We ran r²SCAN on Pb2OSe in Pnma and found that its 4p-projected electron count per Se site in the occupied bands is 4.5 and its barycentre of the filled part of the Se 4p band referenced to the valence band edge Ev is -1.84 eV.
We ran r²SCAN on BaRh2Sn in Pmmn, No. 59 and found that its 5p-projected electron count per Ba site in the occupied bands is 6.0, its DOS-weighted average of E − EF over occupied Ba 5p states is -13.28 eV, its 4d-projected electron count per Rh site in the occupied bands is 8.6, its DOS-weighted average of E − EF over occupied Rh 4d states is -1.76 eV, its 5s-projected electron count per Sn site in the occupied bands is 1.4 and its DOS-weighted average of E − EF over occupied Sn 5s states is -7.80 eV.
When GdRh4Cd in F-43m, No. 216 is calculated with r²SCAN, the 5d-projected electron count per Gd site in the occupied bands is 2.3, the DOS-weighted average of E − EF over occupied Gd 5d states is -2.49 eV, the 4f-projected electron count per Gd site in the occupied bands is 7.1, the DOS-weighted average of E − EF over occupied Gd 4f states is -4.66 eV, the 4d-projected electron count per Rh site in the occupied bands is 8.3 and the DOS-weighted average of E − EF over occupied Rh 4d states is -2.39 eV.
We ran r²SCAN on PaVSiO6 in P312, No. 149 and found that its 6d-projected electron count per Pa site in the occupied bands is 1.5, its barycentre of the filled part of the Pa 6d band referenced to the valence band edge Ev is -5.82 eV, its 5f-projected electron count per Pa site in the occupied bands is 1.4, its barycentre of the filled part of the Pa 5f band referenced to the valence band edge Ev is -4.22 eV, its 3d-projected electron count per V site in the occupied bands is 3.1 and its barycentre of the filled part of the V 3d band referenced to the valence band edge Ev is -2.49 eV.
We ran r²SCAN on La2Rh in Cmcm, No. 63 and found that its 5d-projected electron count per La site in the occupied bands is 2.1, its DOS-weighted average of E − EF over occupied La 5d states is -1.71 eV, its 4f-projected electron count per La site in the occupied bands is 0.2, its DOS-weighted average of E − EF over occupied La 4f states is -1.85 eV, its 4d-projected electron count per Rh site in the occupied bands is 8.3 and its DOS-weighted average of E − EF over occupied Rh 4d states is -2.58 eV.
When Tl4PbSe3 in P4/ncc, No. 130 is calculated with r2SCAN+rVV10, the 6s-projected electron count per Tl site in the occupied bands is 1.7, the barycentre of the filled part of the Tl 6s band referenced to the valence band edge Ev is -5.16 eV, the 6p-projected electron count per Tl site in the occupied bands is 1.2, the 6s-projected electron count per Pb site in the occupied bands is 1.9, the barycentre of the filled part of the Pb 6s band referenced to the valence band edge Ev is -7.92 eV and the 6p-projected electron count per Pb site in the occupied bands is 1.6.
When SrRhSb2 in Cmcm, No. 63 is calculated with r2SCAN+rVV10, the 4d-projected electron count per Rh site in the occupied bands is 8.6, the DOS-weighted average of E − EF over occupied Rh 4d states is -2.73 eV, the 5s-projected electron count per Sb site in the occupied bands is 1.7, the DOS-weighted average of E − EF over occupied Sb 5s states is -9.81 eV, the 5p-projected electron count per Sb site in the occupied bands is 3.7 and the DOS-weighted average of E − EF over occupied Sb 5p states is -3.31 eV.
We ran r²SCAN on La3Al2O7 in I4/mmm, No. 139 and found that its 5d-projected electron count per La site in the occupied bands is 1.3, its DOS-weighted average of E − EF over occupied La 5d states is -6.03 eV, its 4f-projected electron count per La site in the occupied bands is 0.3, its DOS-weighted average of E − EF over occupied La 4f states is -4.37 eV, its 3p-projected electron count per Al site in the occupied bands is 0.6 and its DOS-weighted average of E − EF over occupied Al 3p states is -8.14 eV.
We ran r²SCAN on NaAlH3BP2O10 in C2/c and found that its 3p-projected electron count per P site in the occupied bands is 1.1, its barycentre of the filled part of the P 3p band referenced to the valence band edge Ev is -5.16 eV, its 2p-projected electron count per O site in the occupied bands is 5.0 and its barycentre of the filled part of the O 2p band referenced to the valence band edge Ev is -2.99 eV.
When C3H19NNa2O12P2 in P-1, No. 2 is calculated with r2SCAN+rVV10, the 2p-projected electron count per C site in the occupied bands is 2.9, the barycentre of the filled part of the C 2p band referenced to the valence band edge Ev is -5.13 eV, the 3p-projected electron count per P site in the occupied bands is 1.3, the barycentre of the filled part of the P 3p band referenced to the valence band edge Ev is -5.19 eV, the 2p-projected electron count per O site in the occupied bands is 5.0 and the barycentre of the filled part of the O 2p band referenced to the valence band edge Ev is -3.56 eV.
When Nb2Ru3In2 in R-3m, No. 166 is calculated with r²SCAN, the 4d-projected electron count per Nb site in the occupied bands is 4.0, the DOS-weighted average of E − EF over occupied Nb 4d states is -2.98 eV, the 4d-projected electron count per Ru site in the occupied bands is 7.3, the DOS-weighted average of E − EF over occupied Ru 4d states is -2.62 eV, the 5s-projected electron count per In site in the occupied bands is 1.0 and the DOS-weighted average of E − EF over occupied In 5s states is -6.25 eV.
We ran r²SCAN on TiMoN2 in P4/mmm, No. 123 and found that its 3d-projected electron count per Ti site in the occupied bands is 2.5, its DOS-weighted average of E − EF over occupied Ti 3d states is -3.99 eV, its 4d-projected electron count per Mo site in the occupied bands is 4.5, its DOS-weighted average of E − EF over occupied Mo 4d states is -4.10 eV, its 2p-projected electron count per N site in the occupied bands is 4.2 and its DOS-weighted average of E − EF over occupied N 2p states is -6.03 eV.
We ran r²SCAN on BaPd2Al3 in Cmcm, No. 63 and found that its 5p-projected electron count per Ba site in the occupied bands is 5.9, its DOS-weighted average of E − EF over occupied Ba 5p states is -13.67 eV, its 4d-projected electron count per Pd site in the occupied bands is 9.3, its DOS-weighted average of E − EF over occupied Pd 4d states is -3.82 eV, its 3p-projected electron count per Al site in the occupied bands is 2.4 and its DOS-weighted average of E − EF over occupied Al 3p states is -2.85 eV.
We ran r2SCAN+rVV10 on C5H13NO in P2_12_12_1, No. 19 and found that its 2p-projected electron count per C site in the occupied bands is 3.0, its barycentre of the filled part of the C 2p band referenced to the valence band edge Ev is -4.20 eV, its 1s-projected electron count per H site in the occupied bands is 0.7, its barycentre of the filled part of the H 1s band referenced to the valence band edge Ev is -4.84 eV, its 2p-projected electron count per O site in the occupied bands is 4.8 and its barycentre of the filled part of the O 2p band referenced to the valence band edge Ev is -2.97 eV.
We ran r2SCAN+rVV10 on GaSiPS in P3m1, No. 156 and found that its 3p-projected electron count per S site in the occupied bands is 4.5 and its barycentre of the filled part of the S 3p band referenced to the valence band edge Ev is -4.01 eV.
When PbBiF7 in P2_1, No. 4 is calculated with r²SCAN, the 6s-projected electron count per Pb site in the occupied bands is 0.8, the barycentre of the filled part of the Pb 6s band referenced to the valence band edge Ev is -7.22 eV, the 6p-projected electron count per Pb site in the occupied bands is 0.6, the barycentre of the filled part of the Pb 6p band referenced to the valence band edge Ev is -4.00 eV, the 6s-projected electron count per Bi site in the occupied bands is 1.9 and the barycentre of the filled part of the Bi 6s band referenced to the valence band edge Ev is -6.99 eV.